gaseous SnH2(OMe2), name: (dimethyl ether)dihydridotin by ωB97M-V without VV10//ωB97X-D3(BJ) (remark: not checked against measurements) => mean static electronic polarizability 12.3 Å³
gaseous As(vinyl), name: vinylarsenic by ωB97M-V without VV10//ωB97X-D3(BJ) (remark: not checked against measurements) => mean static electronic polarizability 8.80 Å³